Simulation summary

According to r2SCAN meta-GGA, Li6TeO6 in R-3 has a r2SCAN-BTE phonon thermal conductivity at 300 K, maximised over all directions of 4.24 W/(m·K).

According to r2SCANh, Zn2SnGeN4 in Pmn21 has a formation energy of -0.21 eV per atom.

At the r2SCAN meta-GGA level, InGeTe3 in R-3 shows a modulus of rigidity (G) of 11 GPa and a tensile modulus of 29 GPa.

At the r2SCAN+rVV10 level, Ba2TeCl2 in P-3m1 shows a formation energy of -2.65 eV per atom.

At the r2SCAN meta-GGA level, Ta2Co6B (211) in Fm-3m shows a surface energy σ of 2.89 J/m2.

At the r2SCAN meta-GGA level, CaSmAl4 in F-43m shows a ρ_calc of 3.93 g cm⁻³, a formation energy with respect to competing phases of 14 meV per atom and a total DOS at the Fermi energy of 0.56 per eV per atom.

At the r2SCAN meta-GGA level, Ti2V3C4 in C2/m shows a ρ_calc of 5.33 g cm⁻³, a formation energy with respect to competing phases of 43 meV per atom, an E_coh per atom of 6.73 eV per atom and a total DOS at the Fermi energy of 0.42 per eV per atom.

At the r2SCAN meta-GGA level, CaMgNi4 in F-43m shows a calculated electronic band gap of 0.00 eV.

According to r2SCAN meta-GGA, CsCl-type RhGa (100) has a workfunction of 4.38 eV.

At the r2SCAN meta-GGA level, Lu5Pb3 in P63/mcm shows a formation energy of -0.59 eV per atom.

According to r2SCAN meta-GGA, GaGeBr in Cmcm has a formation energy of -0.45 eV per atom.

At the DD-RSH-CAM with spin-orbit coupling level, SrC4O4 in I4/mcm shows an offset of the lowest direct gap above the band gap calculated with DD-RSH-CAM of 0.36 eV.